Simulation summary

monoclinic gallium(III) oxide, iridium on the gallium site, Ga site type: 6 × O at mean 2.00 Å, spin polarization 1 μB at q = +1 and 0 μB at q = 0 | r2SCAN (remark: such values missed their lab check) | relaxation energy in charge state +1, from the equilibrium geometry of charge state 0: 0.72 eV | mean number of phonons emitted (Huang–Rhys factor) on relaxing in charge state +1 from the charge 0 geometry: 12 | effective phonon energy ħΩ in charge state +1, along the +1/0 configuration coordinate: 49 meV | relaxation energy in charge state 0, from the equilibrium geometry of charge state +1: 0.73 eV | mean number of phonons emitted (Huang–Rhys factor) on relaxing in charge state 0 from the charge +1 geometry: 13 | effective phonon energy ħΩ in charge state 0, along the +1/0 configuration coordinate: 48 meV
4H-silicon carbide [No. 186], germanium on the silicon site complexed with sulfur on the carbon site, on the C h site and the Si h site, net spin polarization 1 μB in the +1 charge state and 0 μB in the 0 charge state | r2SCAN (remark: the pair isn't bound at some charges; such values missed their lab check) | relaxation energy in charge state +1, from the equilibrium geometry of charge state 0: 0.50 eV | mean number of phonons emitted (Huang–Rhys factor) on relaxing in charge state +1 from the charge 0 geometry: 9.8 | effective phonon energy ħΩ in charge state +1, along the +1/0 configuration coordinate: 46 meV | relaxation energy in charge state 0, from the equilibrium geometry of charge state +1: 0.29 eV | mean number of phonons emitted (Huang–Rhys factor) on relaxing in charge state 0 from the charge +1 geometry: 5.2 | effective phonon energy ħΩ in charge state 0, along the +1/0 configuration coordinate: 45 meV
zinc-blende gallium arsenide [No. 216], sulfur on the arsenic site complexed with a gallium-site vacancy, M_tot = 2 μ_B at q = 0, M_tot = 1 μ_B at q = -1 | HSE06 (remark: the spin is unsure; from an extrapolated curve; such values missed their lab check) | relaxation energy in charge state 0, from the equilibrium geometry of charge state -1: 0.14 eV | mean number of phonons emitted (Huang–Rhys factor) on relaxing in charge state 0 from the charge -1 geometry: 12
bixbyite indium(III) oxide, selenium on the oxygen site, M_tot = 1 μ_B at q = +3, M_tot = 0 μ_B at q = +2, metastable state at q = +3 | DD-r²SCAN (remark: it has rearranged away from the named sites; one charge is never the lowest (negative U); such values missed their lab check) | relaxation energy in charge state +3, from the equilibrium geometry of charge state +2: 0.71 eV | mean number of phonons emitted (Huang–Rhys factor) on relaxing in charge state +3 from the charge +2 geometry: 24 | effective phonon energy ħΩ in charge state +3, along the +3/+2 configuration coordinate: 23 meV | relaxation energy in charge state +2, from the equilibrium geometry of charge state +3: 0.97 eV | mean number of phonons emitted (Huang–Rhys factor) on relaxing in charge state +2 from the charge +3 geometry: 30 | effective phonon energy ħΩ in charge state +2, along the +3/+2 configuration coordinate: 28 meV
monoclinic zirconium dioxide, silver on the zirconium site, M_tot = 1 μ_B at q = +2, M_tot = 0 μ_B at q = +1, metastable state at q = +1 | r2SCAN (remark: the same atoms are lower as another defect; one charge would lose its carrier to a band; from an extrapolated curve; such values missed their lab check) | relaxation energy in charge state +2, from the equilibrium geometry of charge state +1: 0.67 eV | mean number of phonons emitted (Huang–Rhys factor) on relaxing in charge state +2 from the charge +1 geometry: 18
2H-tungsten disulfide [No. 194], palladium on the tungsten site | r²SCAN+rVV10 with HSE06 band edges (remark: unreliable, as a larger cell changes the relaxation energy greatly) | Franck-Condon shift dFC for capture of an electron by a center of charge 0: 0.13 eV
cubic gallium antimonide, antimony on the gallium site, M_tot = 0 μ_B at q = +2, M_tot = 1 μ_B at q = +1 | DD-r²SCAN (remark: such values missed their lab check) | relaxation energy in charge state +2, from the equilibrium geometry of charge state +1: 0.09 eV | mean number of phonons emitted (Huang–Rhys factor) on relaxing in charge state +2 from the charge +1 geometry: 6.5 | effective phonon energy ħΩ in charge state +2, along the +2/+1 configuration coordinate: 13 meV | relaxation energy in charge state +1, from the equilibrium geometry of charge state +2: 0.09 eV | mean number of phonons emitted (Huang–Rhys factor) on relaxing in charge state +1 from the charge +2 geometry: 6.4 | effective phonon energy ħΩ in charge state +1, along the +2/+1 configuration coordinate: 13 meV
α-quartz silica, phosphorus on the silicon site complexed with interstitial oxygen, M_tot = 1 μ_B at q = 0, M_tot = 0 μ_B at q = -1, metastable state at q = 0 | r2SCAN (remark: such values missed their lab check) | relaxation energy in charge state -1, from the equilibrium geometry of charge state 0: 2.22 eV
wurtzite gallium nitride [No. 186], manganese on the gallium site complexed with sulfur on the nitrogen site, M_tot = 4 μ_B at q = +1, M_tot = 5 μ_B at q = 0, metastable state at q = +1 | HISS (remark: such values missed their lab check) | relaxation energy in charge state +1, from the equilibrium geometry of charge state 0: 0.72 eV | mean number of phonons emitted (Huang–Rhys factor) on relaxing in charge state +1 from the charge 0 geometry: 14 | effective phonon energy ħΩ in charge state +1, along the +1/0 configuration coordinate: 48 meV | relaxation energy in charge state 0, from the equilibrium geometry of charge state +1: 0.83 eV | mean number of phonons emitted (Huang–Rhys factor) on relaxing in charge state 0 from the charge +1 geometry: 16 | effective phonon energy ħΩ in charge state 0, along the +1/0 configuration coordinate: 48 meV
β-silicon nitride [No. 176], aluminum on the silicon site complexed with hydrogen at an interstitial site, M_tot = 0 μ_B at q = 0, M_tot = 1 μ_B at q = -1, metastable state at q = 0 | r2SCAN (remark: a lower electronic state was found; one charge is never the lowest (negative U); from an extrapolated curve; such values missed their lab check) | relaxation energy in charge state -1, from the equilibrium geometry of charge state 0: 2.42 eV
diamond cubic silicon, substitutional arsenic dopant complexed with a substitutional antimony dopant, M_tot = 1 μ_B at q = +1, M_tot = 0 μ_B at q = 0 | DD-r²SCAN (remark: it has rearranged away from the named sites; the pair isn't bound at some charges; from an extrapolated curve; such values missed their lab check) | relaxation energy in charge state 0, from the equilibrium geometry of charge state +1: 0.25 eV
ordered Hf0.5Zr0.5O2 [No. 7], scandium on the hafnium site complexed with an oxygen-site vacancy, 2Hf+1Zr-coordinated O site (mean 2.11 Å), net spin polarization 1 μB in the -2 charge state and 0 μB in the -3 charge state, -2 state taken in its metastable configuration | r2SCAN (remark: the pair isn't bound at some charges; such values missed their lab check) | relaxation energy in charge state -2, from the equilibrium geometry of charge state -3: 0.88 eV | mean number of phonons emitted (Huang–Rhys factor) on relaxing in charge state -2 from the charge -3 geometry: 33 | effective phonon energy ħΩ in charge state -2, along the -2/-3 configuration coordinate: 20 meV | effective phonon energy ħΩ in charge state -3, along the -2/-3 configuration coordinate: 22 meV
cubic carbon (C) [No. 227], boron at an interstitial site, M_tot = 1 μ_B at q = 0, M_tot = 0 μ_B at q = -1 | r2SCAN (remark: the same atoms are lower as another defect; may be a broken-symmetry spin state; it has rearranged away from the named sites; such values missed their lab check) | relaxation energy in charge state 0, from the equilibrium geometry of charge state -1: 0.34 eV | mean number of phonons emitted (Huang–Rhys factor) on relaxing in charge state 0 from the charge -1 geometry: 6.6 | effective phonon energy ħΩ in charge state 0, along the 0/-1 configuration coordinate: 51 meV | relaxation energy in charge state -1, from the equilibrium geometry of charge state 0: 0.41 eV | mean number of phonons emitted (Huang–Rhys factor) on relaxing in charge state -1 from the charge 0 geometry: 6.2 | effective phonon energy ħΩ in charge state -1, along the 0/-1 configuration coordinate: 65 meV
monoclinic hafnia, magnesium on the hafnium site complexed with an oxygen-site vacancy, O site type: 3 × Hf at mean 2.08 Å, spin polarization 0 μB at q = +2 and 1 μB at q = +1 | r2SCAN (remark: one charge is never the lowest (negative U); from an extrapolated curve; such values missed their lab check) | relaxation energy in charge state +2, from the equilibrium geometry of charge state +1: 2.45 eV
zinc-blende AlAs [F-43m], Al on As's site, net spin 2 μB at charge +2 and 3 μB at charge +1 | HSE06 (remark: one charge is never the lowest (negative U); from an extrapolated curve; such values missed their lab check) | relaxation energy in charge state +2, from the equilibrium geometry of charge state +1: 0.36 eV | mean number of phonons emitted (Huang–Rhys factor) on relaxing in charge state +2 from the charge +1 geometry: 24
rutile germania, molybdenum on the germanium site, M_tot = 0 μ_B at q = +2, M_tot = 1 μ_B at q = +1 | r2SCAN (remark: such values missed their lab check) | relaxation energy in charge state +2, from the equilibrium geometry of charge state +1: 0.76 eV | mean number of phonons emitted (Huang–Rhys factor) on relaxing in charge state +2 from the charge +1 geometry: 17 | effective phonon energy ħΩ in charge state +2, along the +2/+1 configuration coordinate: 33 meV | relaxation energy in charge state +1, from the equilibrium geometry of charge state +2: 0.93 eV | mean number of phonons emitted (Huang–Rhys factor) on relaxing in charge state +1 from the charge +2 geometry: 20 | effective phonon energy ħΩ in charge state +1, along the +2/+1 configuration coordinate: 36 meV
sapphire (aluminum oxide), rhenium on the aluminum site, M_tot = 1 μ_B at q = -1, M_tot = 0 μ_B at q = -2 | HISS (remark: such values missed their lab check) | relaxation energy in charge state -1, from the equilibrium geometry of charge state -2: 1.24 eV | mean number of phonons emitted (Huang–Rhys factor) on relaxing in charge state -1 from the charge -2 geometry: 20 | effective phonon energy ħΩ in charge state -1, along the -1/-2 configuration coordinate: 53 meV | relaxation energy in charge state -2, from the equilibrium geometry of charge state -1: 1.24 eV | mean number of phonons emitted (Huang–Rhys factor) on relaxing in charge state -2 from the charge -1 geometry: 20 | effective phonon energy ħΩ in charge state -2, along the -1/-2 configuration coordinate: 52 meV
wurtzite aluminum nitride [No. 186], cobalt on the aluminum site, M_tot = 4 μ_B at q = 0, M_tot = 3 μ_B at q = -1 | DD-r²SCAN (remark: such values missed their lab check) | relaxation energy in charge state 0, from the equilibrium geometry of charge state -1: 0.70 eV | mean number of phonons emitted (Huang–Rhys factor) on relaxing in charge state 0 from the charge -1 geometry: 8.1 | effective phonon energy ħΩ in charge state 0, along the 0/-1 configuration coordinate: 79 meV | relaxation energy in charge state -1, from the equilibrium geometry of charge state 0: 0.70 eV | mean number of phonons emitted (Huang–Rhys factor) on relaxing in charge state -1 from the charge 0 geometry: 8.4 | effective phonon energy ħΩ in charge state -1, along the 0/-1 configuration coordinate: 76 meV
monoclinic IGZO (InGaZnO4) [No. 10], nitrogen on the oxygen site complexed with silicon on the gallium site, ordered cations, at the O site with nearest neighbours 2 Ga + 2 Zn (d_avg = 2.03 Å), spin moment 1 μB in the +1 charge state and 0 μB in the 0 charge state | r2SCAN (remark: such values missed their lab check) | relaxation energy in charge state +1, from the equilibrium geometry of charge state 0: 0.80 eV | mean number of phonons emitted (Huang–Rhys factor) on relaxing in charge state +1 from the charge 0 geometry: 30 | effective phonon energy ħΩ in charge state +1, along the +1/0 configuration coordinate: 20 meV | relaxation energy in charge state 0, from the equilibrium geometry of charge state +1: 1.08 eV | mean number of phonons emitted (Huang–Rhys factor) on relaxing in charge state 0 from the charge +1 geometry: 41 | effective phonon energy ħΩ in charge state 0, along the +1/0 configuration coordinate: 22 meV
zircon-type hafnium silicate, fluorine on the oxygen site, M_tot = 1 μ_B at q = 0, M_tot = 0 μ_B at q = -1 | DD-r²SCAN (remark: one charge is never the lowest (negative U); such values missed their lab check) | relaxation energy in charge state 0, from the equilibrium geometry of charge state -1: 1.98 eV | mean number of phonons emitted (Huang–Rhys factor) on relaxing in charge state 0 from the charge -1 geometry: 41 | effective phonon energy ħΩ in charge state 0, along the 0/-1 configuration coordinate: 44 meV | relaxation energy in charge state -1, from the equilibrium geometry of charge state 0: 2.03 eV | mean number of phonons emitted (Huang–Rhys factor) on relaxing in charge state -1 from the charge 0 geometry: 34 | effective phonon energy ħΩ in charge state -1, along the 0/-1 configuration coordinate: 56 meV
zinc-blende ZnSe [No. 216], chromium on the zinc site, M_tot = 4 μ_B at q = 0, M_tot = 5 μ_B at q = -1 | HSE06 (remark: such values missed their lab check) | relaxation energy in charge state 0, from the equilibrium geometry of charge state -1: 0.22 eV | mean number of phonons emitted (Huang–Rhys factor) on relaxing in charge state 0 from the charge -1 geometry: 15 | effective phonon energy ħΩ in charge state 0, along the 0/-1 configuration coordinate: 12 meV | relaxation energy in charge state -1, from the equilibrium geometry of charge state 0: 0.22 eV | mean number of phonons emitted (Huang–Rhys factor) on relaxing in charge state -1 from the charge 0 geometry: 15 | effective phonon energy ħΩ in charge state -1, along the 0/-1 configuration coordinate: 13 meV
cubic Y2O3 [Ia-3], Ge on Y's site, on the Y site with 6 O neighbours at a mean 2.28 Å, net spin 0 μB at charge +1 and 1 μB at charge 0 | HISS (remark: one charge is never the lowest (negative U); from an extrapolated curve; such values missed their lab check) | relaxation energy in charge state 0, from the equilibrium geometry of charge state +1: 2.04 eV
hexagonal La2O3 [P-3m1], C on La's site, net spin 1 μB at charge +2 and 0 μB at charge +1 | HSE06 (remark: the same atoms are lower as another defect; from an extrapolated curve; such values missed their lab check) | relaxation energy in charge state +2, from the equilibrium geometry of charge state +1: 1.08 eV | mean number of phonons emitted (Huang–Rhys factor) on relaxing in charge state +2 from the charge +1 geometry: 40
wurtzite ZnO [P63mc], Cu on Zn's site next to a vacancy of Zn, net spin 4 μB at charge +1 and 3 μB at charge 0 | DD-r²SCAN (remark: the spin is unsure; a lower electronic state was found; such values missed their lab check) | relaxation energy in charge state +1, from the equilibrium geometry of charge state 0: 0.74 eV | mean number of phonons emitted (Huang–Rhys factor) on relaxing in charge state +1 from the charge 0 geometry: 24 | effective phonon energy ħΩ in charge state +1, along the +1/0 configuration coordinate: 25 meV | relaxation energy in charge state 0, from the equilibrium geometry of charge state +1: 0.96 eV | mean number of phonons emitted (Huang–Rhys factor) on relaxing in charge state 0 from the charge +1 geometry: 28 | effective phonon energy ħΩ in charge state 0, along the +1/0 configuration coordinate: 30 meV
cubic zinc sulphide, copper on the zinc site, M_tot = 1 μ_B at q = 0, M_tot = 0 μ_B at q = -1 | r2SCAN (remark: such values missed their lab check) | relaxation energy in charge state 0, from the equilibrium geometry of charge state -1: 0.19 eV | mean number of phonons emitted (Huang–Rhys factor) on relaxing in charge state 0 from the charge -1 geometry: 8.2 | effective phonon energy ħΩ in charge state 0, along the 0/-1 configuration coordinate: 17 meV | relaxation energy in charge state -1, from the equilibrium geometry of charge state 0: 0.21 eV | mean number of phonons emitted (Huang–Rhys factor) on relaxing in charge state -1 from the charge 0 geometry: 8.7 | effective phonon energy ħΩ in charge state -1, along the 0/-1 configuration coordinate: 18 meV
zinc-blende ZnTe, scandium on the zinc site, M_tot = 0 μ_B at q = +1, M_tot = 1 μ_B at q = 0 | r2SCAN (remark: such values missed their lab check) | relaxation energy in charge state +1, from the equilibrium geometry of charge state 0: 0.14 eV | mean number of phonons emitted (Huang–Rhys factor) on relaxing in charge state +1 from the charge 0 geometry: 8.2 | effective phonon energy ħΩ in charge state +1, along the +1/0 configuration coordinate: 16 meV | relaxation energy in charge state 0, from the equilibrium geometry of charge state +1: 0.14 eV | mean number of phonons emitted (Huang–Rhys factor) on relaxing in charge state 0 from the charge +1 geometry: 8.0 | effective phonon energy ħΩ in charge state 0, along the +1/0 configuration coordinate: 16 meV
B1 magnesium oxide, zinc on the magnesium site, M_tot = 1 μ_B at q = +1, M_tot = 0 μ_B at q = 0 | HISS (remark: from an extrapolated curve; such values missed their lab check) | relaxation energy in charge state +1, from the equilibrium geometry of charge state 0: 0.88 eV | mean number of phonons emitted (Huang–Rhys factor) on relaxing in charge state +1 from the charge 0 geometry: 13
zinc-blende cadmium telluride, tellurium-site vacancy, M_tot = 1 μ_B at q = +1, M_tot = 0 μ_B at q = 0 | HSE06 (remark: one charge is never the lowest (negative U); such values missed their lab check) | relaxation energy in charge state +1, from the equilibrium geometry of charge state 0: 0.64 eV | relaxation energy in charge state 0, from the equilibrium geometry of charge state +1: 1.15 eV
ZrSiO4 [I41/amd], P on Si's site, net spin 1 μB at charge 0 and 0 μB at charge -1, in a metastable form at charge 0 | r2SCAN (remark: one charge is never the lowest (negative U); it has rearranged away from the named sites; a lower electronic state was found; such values missed their lab check) | relaxation energy in charge state 0, from the equilibrium geometry of charge state -1: 2.76 eV | relaxation energy in charge state -1, from the equilibrium geometry of charge state 0: 1.76 eV
tetragonal STO [No. 140], cobalt on the titanium site, M_tot = 2 μ_B at q = +1, M_tot = 1 μ_B at q = 0 | DD-r²SCAN (remark: the same atoms are lower as another defect; the spin is unsure; depends on the cell's size; may include a distortion of the host itself; such values missed their lab check) | relaxation energy in charge state +1, from the equilibrium geometry of charge state 0: 0.80 eV | mean number of phonons emitted (Huang–Rhys factor) on relaxing in charge state +1 from the charge 0 geometry: 17 | effective phonon energy ħΩ in charge state +1, along the +1/0 configuration coordinate: 36 meV | relaxation energy in charge state 0, from the equilibrium geometry of charge state +1: 0.90 eV | mean number of phonons emitted (Huang–Rhys factor) on relaxing in charge state 0 from the charge +1 geometry: 21 | effective phonon energy ħΩ in charge state 0, along the +1/0 configuration coordinate: 34 meV